ScAsSe (P4/nmm) / G0W0@HSE06 with spin-orbit coupling / G0W0 class margin: 1.52 eV
Ru2BeGe (P4/mmm), start: HSE06 / G0W0@HSE06 with spin-orbit coupling / G0W0 class margin: 0.06 eV
CaSn4Te5 (R-3m), start: HSE06 / G0W0@HSE06 with spin-orbit coupling / G0W0 class margin: 0.52 eV / signed inversion gap at the G0W0 level (negative when bands are inverted): 0.52 eV